Calculated properties

formula  system  functional  remark  weakening of adsorption relative to the clean surface (positive if weaker) [eV]
atomic oxygen bound to Rh(111) in the presence of 1.3 preadsorbed Cp ligands per nm²  1.57 nm² cell  RPBE//rev-vdW-DF2  the same calculation in rev-vdW-DF2 missed its lab check on clean surfaces; the clean surface's cell may differ in width  0.04
HF on CO-precovered Ru(0001) (3.9 CO/nm²)  1.02 nm² cell  rev-vdW-DF2  this method missed its lab check on clean surfaces; it binds differently on the clean surface  -0.22
atomic H adsorbed on Al/Ni-terminated NiAl(110) precovered with 0.6 Ni(Cp) per nm²  1.64 nm² cell  rev-vdW-DF2  this method missed its lab check on clean surfaces; the clean surface's cell may differ in width  -0.05
H2(ads) on F-precovered Mo(110) with an F areal density of 10.7 × 10^14 cm⁻²  1.12 nm² cell  optB88-vdW//rev-vdW-DF2  the same calculation in rev-vdW-DF2 missed its lab check on clean surfaces; an adsorbed state may be short-lived; it may split as it lands; the layer has a lower arrangement that the search missed  0.12
atomic H adsorbed on Ir(111) precovered with 2.5 (MeCp) per nm²  1.61 nm² cell  optB88-vdW//rev-vdW-DF2  the same calculation in rev-vdW-DF2 missed its lab check on clean surfaces; the clean surface's cell may differ in width  0.08